Formula, Space group, Theory, Result
CsKCoO3, Ama2, r2SCAN+U, max. atomic moment 2.84 μ_B; saturation magnetic polarisation Js 0.00 T; E(lowest non-FM order) − E(FM) -263 meV per magnetic atom
trigonal NaMnFeO3, P3m1, r2SCAN+U, max. atomic moment 3.98 μ_B; saturation magnetic polarisation Js 0.00 T; E(lowest non-FM order) − E(FM) -100.9 meV per magnetic atom
trigonal MnVSe2, P-3m1, r²SCAN, max. atomic moment 4.34 μ_B; saturation magnetic polarisation Js 0.00 T; E(lowest non-FM order) − E(FM) -154 meV per magnetic atom
tetragonal ScTi4PdBi2, I4/mcm, GGA-PBE, max. atomic moment 0.29 μ_B; saturation magnetic polarisation Js 0.15 T; absolute spin polarisation at the Fermi level 9 %; E(lowest non-FM order) − E(FM) 4 meV per magnetic atom
monoclinic CuFeF4, Pc, r2SCAN+U, max. atomic moment 3.53 μ_B; saturation magnetic polarisation Js 0.00 T; E(lowest non-FM order) − E(FM) -5 meV per magnetic atom
orthorhombic VO, Pmmn, HSE06+D3, max. atomic moment 2.11 μ_B; saturation magnetic polarisation Js 0.00 T; E(lowest non-FM order) − E(FM) -415 meV per magnetic atom
RbFeCr2O8, C2/m, r²SCAN, max. atomic moment 3.84 μ_B; saturation magnetic polarisation Js 0.00 T; E(lowest non-FM order) − E(FM) -17 meV per magnetic atom
monoclinic Li4Fe3WO8, C2, r2SCAN+U, max. atomic moment 3.41 μ_B; saturation magnetic polarisation Js 0.00 T; E(lowest non-FM order) − E(FM) -12 meV per magnetic atom